## Sr,W-codoped polar orthorhombic Hf<sub>0.5</sub>Zr<sub>0.5</sub>O<sub>2</sub> (Pca2₁) with 3.12% Sr and 3.12% W on the cation sites, no applied stress, one SQS realization with cell contents Hf<sub>15</sub>Zr<sub>15</sub>SrWO<sub>64</sub>
r2SCAN+rVV10 results
mean q<sub>B</sub>(Sr): 1.59 e
mean q<sub>B</sub>(Hf): 2.73 e
mean q<sub>B</sub>(Zr): 2.69 e
mean q<sub>B</sub>(W): 3.13 e
mean q<sub>B</sub>(O): -1.34 e